- amorphous HfO2 surface bearing 6.7 OH groups per nm², reaction HfCl4 → HfCl3* + Cl* at a full inhibitor layer of butanethiol (bound by BuSH + OH* → C4H9S* + H2O; 3.3 per nm²), less one molecule per cell,, supercell area of 1.19 nm²: rev-vdW-DF2//r2SCAN+rVV10 (remark: not checked against measurements; one patch of a glass that a learned potential made) transition-state energy (relative to the separated reactants) -0.68 eV, activation barrier (from the adsorbed state) 0.83 eV, shift of the transition-state energy by the inhibitor (inhibited less uninhibited surface, each at its best site) 1.09 eV, reaction energy (from the separated reactants to the adsorbed products) -0.93 eV
- TiI2(ads) → TiI(ads) + I(ads) on TiSi(210) (Si termination, b < c < a setting): harmonic transition-state theory on optB88-vdW//rev-vdW-DF2 (remark: the same calculation in rev-vdW-DF2 missed its lab check on barriers) log10 of the forward rate constant in s⁻¹ (200 °C) 0.4, log10 of the forward rate constant in s⁻¹ (300 °C) 2.6, log10 of the forward rate constant in s⁻¹ (400 °C) 4.1, log10 of the backward rate constant in s⁻¹ (300 °C, per site at unit coverages) 10.7
- Ir(111) with adsorbed CH3N(C)CH2: optB88-vdW//rev-vdW-DF2 (remark: the same calculation in rev-vdW-DF2 missed its lab check) formation energy (against CH4(g), NH3(g) and H2(g)) 2.68 eV
- reaction H2O + SnH3(GeH3) → GeH3(OH) + SnH4 in aqueous solution, 1 M undissociated species in pure water, implicit solvent only: r2SCAN-D4/SMD//B3LYP-D4 (remark: checked against only a few measurements) Gibbs energy of reaction at 25 °C 19.7 kJ/mol
- gaseous Hf(NMe2)3(OH)⁺, doublet, cation of: tris(dimethylamido)(hydroxo)hafnium: ωB97X-D3(BJ) Hirshfeld charge on the Hf atom 0.80 e, least positive Hirshfeld charge on one dimethylamido ligand -0.04 e, most positive Hirshfeld charge on one dimethylamido ligand 0.41 e, Hirshfeld charge on the hydroxo ligand -0.18 e, Hirshfeld spin population on the Hf atom -0.01, lowest Hirshfeld spin population on one dimethylamido ligand 0.01
- gas-phase reaction ScCp2(NHtBu) → ScCp2 + NHtBu: PBE0-D3(BJ) (remark: not checked against measurements) bond dissociation enthalpy at 298 K 333.5 kJ/mol, reaction entropy at 298 K and 1 bar 214 J/(mol K)
- the gas-phase dissociation SiEt(NMe2)2 → SiEt(NMe2) + NMe2: ωB97M-V//ωB97X-D3(BJ) (remark: not checked against measurements) bond dissociation energy at 0 K 2.13 eV
- zinc-blende ZnSe (space group F-43m), Ti_{Zn}: G₀W₀@r2SCAN + r2SCAN relaxation energies (remark: less sure for a partly filled d or f shell; the host's gap may be too narrow; not converged with the cell's size; not checked against measurements) transition level above valence band (+2/+1) 0.92 eV
- gas-phase reaction Ta(NtBu)(NMe2)3 → Ta(NtBu)H(NMe2)2 + MeN=CH2: PBE0-D3(BJ) magnitude of the transition state's imaginary frequency 195 cm-1, C-H distance in the transition state (breaking bond) 1.827 Å, Ta-N distance in the transition state (breaking bond) 2.492 Å, Ta-H distance in the transition state (forming bond) 1.862 Å
- amorphous Al2O3 on amorphous SiO2, added F atom (bonded to 2 Al at 1.74 to 1.80 Å with an angle of 105°; 1.1 Å into the amorphous Al2O3 from the interface) at an O vacancy with added F (charge -1; 1.1 Å into the amorphous Al2O3 from the interface) in a stack: PBEsol ΔSCF on HSE06 geometries (remark: atoms' shifts narrowly missed their lab check; one small model of the interface; atoms move off their sites) core-level F 1s binding energy (from the valence band maximum of amorphous Al2O3, calibrated to one measured line) 684.15 eV
- gas-phase ion-pair formation e⁻ + Mo(EtCp)(NO) → Mo(EtCp)⁺ (rearranged) + NO⁻ + e⁻: r2SCAN-D4//ωB97X-D3(BJ) (remark: not checked against measurements; a ground state's spin is unsure) thermochemical threshold energy at 0 K 9.24 eV
- layered hexagonal (held flat) Al0.67Sc0.33N with Mg on 8.33% of the cation sites and Ti on 8.33% of the cation sites, stress-free, one quasi-random Al24Sc16Ti4Mg4N48 cell: r2SCAN+rVV10 effective coordination number of Mg 4.8, mean bond length of Mg 2.119 Å, effective coordination number of N 4.5, mean bond length of N 2.030 Å
- Cu (space group Fm-3m), substitutional Pd on the Cu site at the maximum of the generalized stacking fault energy (GSFE) curve for 1/6[11-2] slip on the (111) plane: r2SCAN (remark: not checked against measurements) segregation energy (on the site nearest the fault plane, negative if bound) -0.034 eV, change in the fault energy per 1% of sites (estimated for a dilute random solution) -1.3 mJ/m²
- clean Mo(110) surface, Mo(CO)6 adsorbed on a full inhibitor layer of hexanethiol (bound by HexSH → C6H13* + S* + ½ H2; 2.6 per nm²), less one molecule per cell,, supercell area of 1.54 nm²: transition-state theory on rev-vdW-DF2//r2SCAN+rVV10 (remark: not checked against measurements; the adsorbed molecule has taken so much charge that it has all but reacted; with estimated vibrations) Arrhenius activation energy of molecular desorption (250 °C) 4.53 eV, log10 of the rate constant of molecular desorption in s⁻¹ (150 °C) -33.5, log10 of the rate constant of molecular desorption in s⁻¹ (250 °C) -23.1, log10 of the rate constant of molecular desorption in s⁻¹ (350 °C) -16.1
- Cu monomer on bare GaAs(110): rev-vdW-DF2 (remark: the same calculation in r2SCAN+rVV10 missed its lab check on barriers; the adatom is metastable, as it's lower once it enters or rearranges the surface) hopping diffusion barrier in the easiest direction 0.084 eV, hopping diffusion barrier in the second easiest direction 0.823 eV
- Au(111) with 3.4 Cl per nm² on its terrace, etch step *AuCl + *Cl → AuCl2(g) (the Au is an adatom, and takes Cl from the terrace), 1.16 nm² cell: transition-state theory on r2SCAN+rVV10 (remark: not checked against measurements; the products lie above the transition state; the saddle may be that of another motion) log10 of the rate constant of crossing the barrier in s⁻¹ (25 °C) 10.3, log10 of the rate constant of crossing the barrier in s⁻¹ (250 °C) 11.2, log10 of the rate constant of crossing the barrier in s⁻¹ (600 °C) 11.7
- A-La2O3, interstitial Sb diffusion, path: the lowest for long-range travel within one plane, charge -1: HSE06 (remark: not checked against measurements) lowest principal value of the saddle's elastic dipole less the ground state's orientation average (positive if it expands the crystal) 1.3 eV, middle principal value of the saddle's elastic dipole less the ground state's orientation average (positive if it expands the crystal) 2.8 eV, highest principal value of the saddle's elastic dipole less the ground state's orientation average (positive if it expands the crystal) 12.4 eV
- O vacancy with added H near the interface of SiO2 on Si(001) (model 2), 0.8 Å on the silicon side of interface no. 1: HSE06 (remark: one site in one model; the passivant doesn't stay bonded at the defect; this method missed its lab check) isotropic Si-29 hyperfine coupling of the atom with the most spin (charge state 0) -283.2 MHz
- gas-phase reaction ZrCpH3 → ZrCpH2 + H: ωB97M-V//PBE0-D3(BJ) (remark: not checked against measurements) bond dissociation enthalpy at 298 K 307.3 kJ/mol, Gibbs energy of reaction at 298 K and 1 bar 274 kJ/mol, Gibbs energy of reaction at 500 K and 1 bar 251 kJ/mol, Gibbs energy of reaction at 700 K and 1 bar 228 kJ/mol
- α-quartz SiO2(0001) with 9.7 geminal silanols per nm², after replacing 3.5 OH per nm² by Cl, 1.44 nm² cell: r2SCAN+rVV10 highest occupied level of the slab (relative to vacuum) -8.11 eV, lowest unoccupied level of the slab (relative to vacuum) -1.98 eV
- LiNbO3-type LiTaO3, Ni_{i}: DD-RSH-CAM distance from the Ni atom to its nearest neighbour, O (charge +4) 1.91 Å, distance from the Ni atom to its nearest neighbour, O (charge +3) 1.94 Å, distance from the Ni atom to its nearest neighbour, O (charge +2) 2.04 Å, distance from the Ni atom to its nearest neighbour, O (charge 0) 1.84 Å
- RuCpEt(CO)2 adsorbed on diamond(100)-(2×1), with one H on each dimer atom, associative (non-dissociative) adsorption at 0.99 nm⁻²: rev-vdW-DF2//r2SCAN+rVV10 (remark: not checked against measurements) adsorption energy (negative if bound) -0.50 eV
- bare Co(0001), C atom (bonded to H and 2 C, and to Co of the surface; one of 3 alike) of intact adsorbed benzene, coverage 1.19 per nm²: PBEsol ΔSCF on r2SCAN+rVV10 geometries (remark: its lab check passed, but had no case like this) core-level C 1s binding energy (from the Fermi level, calibrated to one measured line) 284.32 eV
- formation of MoO2(NH)Br* and H* from MoO2(NH2)Br* on the Mo/N-terminated β-Mo2N(001) slab: rev-vdW-DF2 (remark: this method missed its lab check) activation barrier from the adsorbed reactant 1.52 eV
- reaction SiH2(SiH3)-SiH3 + HF2⁻ (Si-Si cleavage, aqueous, Si cluster model), 1 M etchant, 3 more waters treated explicitly, associative channel: ωB97M-V/C-PCM//B3LYP-D4 (remark: this method missed its lab check; no saddle was found, so a constrained structure stands in for it) Gibbs energy of the second transition state relative to the separated reactants (Si-Si breaks, 25 °C) 104.8 kJ/mol
- gas-phase reaction [GeBr2]2 → 2 GeBr2: a collision-limit estimate on ωB97M(2)//PBE0-D3(BJ) (remark: not checked against measurements) log10 of an upper bound on the high-pressure rate constant in s⁻¹ (200 °C) 10.0, log10 of an upper bound on the high-pressure rate constant in s⁻¹ (300 °C) 11.5, log10 of an upper bound on the high-pressure rate constant in s⁻¹ (400 °C) 12.6
- reaction N2H4* → 2 NH2* on Ru(0001) precovered with 0.6 cymene per nm², 1.59 nm² cell, cymene: p-cymene: harmonic transition-state theory on optB88-vdW//rev-vdW-DF2 (remark: the same calculation in rev-vdW-DF2 missed its lab check on clean surfaces' barriers) log10 of the forward rate constant in s⁻¹ (200 °C) 11.2, log10 of the forward rate constant in s⁻¹ (300 °C) 11.6, log10 of the forward rate constant in s⁻¹ (400 °C) 11.8, log10 of the backward rate constant in s⁻¹ (300 °C, per site at unit coverages) -5.0
- elementary step CH2OH* → CHOH* + H* on the Si-terminated (011) surface of MnP-type RhSi (axes b < a < c): r2SCAN+rVV10//rev-vdW-DF2 (remark: the same calculation in rev-vdW-DF2 missed its lab check) activation barrier from the adsorbed reactant 0.86 eV
- bare Cu2O(111), ordered monolayer of the thiol C6HF5S (R-SH → RS* + H*, R = pentafluorophenyl, H* on a surface anion): BEEF-vdW on rev-vdW-DF2 geometries (remark: this kind of calculation missed its lab check; a non-stoichiometric surface may be more stable; at one density or more, the molecules pull a cation off the surface, and may etch it; at one density or more, includes a rearrangement of the surface) packing density with the lowest energy per molecule (out of 2.15 and 3.23) 2.15 molecules/nm²
- one V atom on a substrate-free 1H-NbS2 single layer with an isolated S vacancy in the upper atomic plane of S: RPBE on rev-vdW-DF2 geometries (remark: not checked against measurements) barrier to pass through the sheet from where it lands (from above) 1.24 eV, barrier to pass through the sheet from where it lands (from below) 1.68 eV
- a-InGaZnO4 obtained at a quenching rate of 3 K ps⁻¹, O atom (bonded to 2 Ga and 1 Zn; 3.78 Å from the defect) at an O vacancy (charge +2; the missing O was bonded to 1 In, 1 Ga and 2 Zn; nearest metals Ga at 1.9 Å, In at 2.1 Å, Zn at 2.5 Å, Zn at 2.5 Å and In at 3.7 Å): r2SCAN (remark: not checked against measurements; a learned potential made the glass; without the cell's charged background, about 0.2 eV higher per unit of positive charge; with the core hole its sign may differ) initial-state O 1s binding-energy shift (relative to its element's mean in the defect-free film) 0.34 eV, initial-state O 1s binding-energy shift (relative to the same atom without the defect) 0.07 eV
- alpha-Al2O3 (space group R-3c), C on Al's site, charge 0, C3 symmetry, local vibrational mode: the only one, 2-fold degenerate: HSE06 at r2SCAN's lattice (remark: its lab check passed, but had no case like this) harmonic wavenumber 1120 cm-1